Computed values

Calculations on Y6GaSi2 in Immm with DFT-r2SCAN yield a reflectance (450 nm) of 49 %, a reflectance (550 nm) of 49 %, a reflectance (633 nm) of 52 % and a reflectance (650 nm) of 53 %.
Calculations on Ti<sub>3</sub>Fe<sub>2</sub>In in P4/mmm, No. 123 with DFT-r2SCAN yield an elastic constant (C11) of 196 GPa, an elastic constant (C12) of 53.8 GPa, an elastic constant (C13) of 91.6 GPa, an elastic constant (C33) of 150 GPa, an elastic constant (C44) of 66.7 GPa and an elastic constant (C66) of 55.5 GPa.
With r²SCAN shifted to the HSE06 gap, we obtain for CuSbOS in Pbcm, No. 57 a refractive index at 589 nm (along a) of 3.08, a refractive index at 589 nm (along b) of 3.07 and a refractive index at 589 nm (along c) of 3.50.
With DFT-r2SCAN, we obtain for ScMn<sub>6</sub>GaSn<sub>5</sub> in P-6m2, No. 187 an electrons per atom (filled shells, Ga 4p) of 2.7, a band centre from the Fermi level (filled shells, Ga 4p) of -3.06 eV, an electrons per atom (filled shells, Sn 5s) of 1.5, a band centre from the Fermi level (filled shells, Sn 5s) of -7.67 eV, an electrons per atom (filled shells, Sn 5p) of 3.0 and a band centre from the Fermi level (filled shells, Sn 5p) of -3.31 eV.